Computed values

[r2SCAN+rVV10] C8H8Cl2CoN2S2 in C2/c (remark: without LO-TO splitting): highest zone-center phonon frequency = 3488 cm⁻¹
[HSE] NdSeF in P4/nmm, electrons: highest power factor over relaxation time (300 K) = 3.1 ×10¹⁰ W/(m K² s), highest power factor over relaxation time (600 K) = 8.6 ×10¹⁰ W/(m K² s), highest power factor over relaxation time (900 K) = 16 ×10¹⁰ W/(m K² s)
[r²SCAN] Hf7TiO16 in P1, triclinic: rms displacement along one axis at 298 K (Hf) = 0.055 Å, rms displacement along one axis at 298 K (Ti) = 0.069 Å, rms displacement along one axis at 298 K (O) = 0.071 Å
[r2SCAN + spin-orbit coupling] Bi4Ti3O12 in Pc, monoclinic, free holes (remark: The holes are so heavy that they may hop rather than move in bands, which the calculation assumes): Seebeck coefficient at 300 K (doping 1e+18 per cm³) = 704 μV/K, Seebeck coefficient at 300 K (doping 1e+19 per cm³) = 506 μV/K, Seebeck coefficient at 300 K (doping 1e+20 per cm³) = 311 μV/K, Seebeck coefficient at 300 K (doping 1e+21 per cm³) = 130 μV/K
[r2SCAN+U+rVV10 and HSE06] K2WCl6 in C2/m: static dielectric constant = 6.5
[r²SCAN] rock-salt TaC in Fm-3m, cubic: highest phonon energy = 84 meV
[r2SCAN+U] CaYMo2O8 in I-4, tetragonal (remark: without LO-TO splitting): highest zone-center phonon frequency = 881 cm⁻¹
[r²SCAN] ZnScRhO4 in Imma, orthorhombic, temp. 300 K: lattice thermal conductivity (a) = 27 W/(m K), lattice thermal conductivity (b) = 25 W/(m K), lattice thermal conductivity (c) = 21 W/(m K)